symmetric Σ17 (530)[001] tilt boundary in bcc Mo with N atoms at the interface, interstitial impurity, 1.15 impurity atoms per nm² by r2SCAN + Landauer transport (remark: this method missed its lab check on pure metals' clean boundaries; may not be converged) => specific resistance added to the clean boundary's 0.049 fΩ m², specific resistance 0.910 fΩ m², mean electron reflection probability 52.1 %, Landauer conductance per area 0.5730 ×10¹⁵ S/m²
asymmetric CSL boundary of fcc Cu with an S interstitial, Σ75, 52.2°, (3 4̄ 0)/(2 1̄1 10), stability rank 9 (of 62 sites, from the most stable down) by ML interatomic potential, 1.04 solute atoms per nm² of area by LAK + Landauer transport (remark: the same calculation in r2SCAN missed its lab check on pure metals' clean boundaries; the solute changed the boundary's structure) => specific resistance added to the clean boundary's 0.154 fΩ m², specific resistance 0.356 fΩ m², mean electron reflection probability 29.3 %, Landauer conductance per area 0.8244 ×10¹⁵ S/m²
Sn at the Σ5 (210)[001] symmetric tilt grain boundary in fcc Rh, occupying Rh lattice sites, 1.24 solutes per nm² by LAK + Landauer transport (remark: the same calculation in r2SCAN missed its lab check on pure metals' clean boundaries; may not be converged) => specific resistance added to the clean boundary's 0.068 fΩ m², specific resistance 0.370 fΩ m², mean electron reflection probability 46.7 %, Landauer conductance per area 1.263 ×10¹⁵ S/m²
Co substituting for Cu at the (211) twin boundary in θ-CuAl2, GB solute coverage = 1.36 atoms nm⁻² by r2SCAN + Landauer transport (remark: this method missed its lab check on pure metals' clean boundaries; may include another fault beside the boundary; may not be converged) => specific resistance added to the clean boundary's 0.041 fΩ m², specific resistance 0.955 fΩ m², mean electron reflection probability 47.6 %, Landauer conductance per area 0.4986 ×10¹⁵ S/m²
Mg replacing Si at a (110) twin boundary in NiSi (MnP-type), GB solute coverage = 1.47 atoms nm⁻² by LAK + Landauer transport (remark: the same calculation in r2SCAN missed its lab check on pure metals' clean boundaries; may not be converged) => specific resistance added to the clean boundary's 0.12 fΩ m², specific resistance 1.31 fΩ m², mean electron reflection probability 44.0 %, Landauer conductance per area 0.3359 ×10¹⁵ S/m²
C in the asymmetric (10 6̄ 4̄ 1)/(8 6̄ 2̄ 9̄) boundary of a 70°-misoriented hcp Ru bicrystal, most stable arrangement found, 3.97 solute atoms per nm² by LAK + Landauer transport (remark: the same calculation in r2SCAN missed its lab check on pure metals' clean boundaries; the solute changed the boundary's structure) => specific resistance added to the clean boundary's 0.018 fΩ m², specific resistance 0.783 fΩ m², mean electron reflection probability (incident from the (10 -6 -4 1) grain) 52.5 %, mean electron reflection probability (incident from the (8 -6 -2 -9) grain) 58.2 %, Landauer conductance per area 0.7059 ×10¹⁵ S/m²
Mo at the Σ5 (310)[001] symmetric tilt grain boundary in fcc Ir, occupying Ir lattice sites, 4.28 solutes per nm² by LAK + Landauer transport (remark: the same calculation in r2SCAN missed its lab check on pure metals' clean boundaries; may not be converged) => specific resistance added to the clean boundary's 0.177 fΩ m², specific resistance 0.997 fΩ m², mean electron reflection probability 66.8 %, Landauer conductance per area 0.6699 ×10¹⁵ S/m²
symmetric (221)[11̄0] tilt GB (Σ = 9) in CsCl-type RuAl decorated with C interstitials, GB solute coverage = 3.75 atoms nm⁻² by PBEsol + Landauer transport (remark: the same calculation in r2SCAN missed its lab check on pure metals' clean boundaries; the solute changed the boundary's structure; may not be converged) => specific resistance added to the clean boundary's 0.627 fΩ m², specific resistance 1.45 fΩ m², mean electron reflection probability 66.6 %, Landauer conductance per area 0.4606 ×10¹⁵ S/m²
substitutional Ag on Sc sites at the Σ5 (210)[001] STGB in L1₂ Al₃Sc, GB solute coverage = 2.68 atoms nm⁻² by LAK + Landauer transport (remark: the same calculation in r2SCAN missed its lab check on pure metals' clean boundaries; may not be converged) => specific resistance added to the clean boundary's 0.78 fΩ m², specific resistance 2.34 fΩ m², mean electron reflection probability 57.3 %, Landauer conductance per area 0.2450 ×10¹⁵ S/m²
S substituting for Si at the (011) twin boundary in C54 TiSi₂, 0.88 solute atoms per nm², with a the shortest axis and c the longest by PBEsol + Landauer transport (remark: the same calculation in r2SCAN missed its lab check on pure metals' clean boundaries; the solute hardly binds there; the solute's site lies off the boundary plane; may not be converged) => specific resistance added to the clean boundary's 0.081 fΩ m², specific resistance 0.865 fΩ m², mean electron reflection probability 34.6 %, Landauer conductance per area 0.4000 ×10¹⁵ S/m²
O in an interstitial site of the Σ3 (111)[11̄0] symmetric tilt boundary of CsCl-type NiAl, GB solute coverage = 3.52 atoms nm⁻² by r2SCAN + Landauer transport (remark: this method missed its lab check on pure metals' clean boundaries; may not be converged) => specific resistance added to the clean boundary's 0.203 fΩ m², specific resistance 0.902 fΩ m², mean electron reflection probability 49.4 %, Landauer conductance per area 0.5471 ×10¹⁵ S/m²